Q: What does GGA-PBEsol give for Be2CdS2Se [No. 44] (uniaxial strain ε = +0.8% along [100])?
A: The static relative permittivity is 9.2.

Task: estimate the LDA result for hexagonal La2O3.
Answer: static relative permittivity 24.1
When it is measured, the static permittivity is 30 (approximate).

Q: What does r²SCAN give for SrHfV2O8 [C2/m] (+1.5% uniaxial strain along [001])?
A: The static relative permittivity is 15.9.

Task: estimate the r²SCAN result for LaSeO3Cl [No. 11].
Answer: static relative permittivity 8.7